Q: What does r2SCAN meta-GGA give for an In atom (bonded to 5 O; 2.99 Å from the defect) at interstitial H (charge +1; as a hydroxyl; nearest metals Ga at 2.3 Å, Zn at 2.6 Å, In at 2.8 Å, In at 2.9 Å and In at 3.0 Å) in glassy InGaZnO4 (remark: not checked against measurements; a learned potential made the glass; includes a lasting rearrangement of the glass; without the cell's charged background, about 0.2 eV higher per unit of positive charge; with the core hole its sign may differ)?
A: The initial-state In 1s binding energy relative to the average for indium in the defect-free film is 0.12 eV and the initial-state ΔBE(In 1s) vs. the same atom without the defect is -0.18 eV.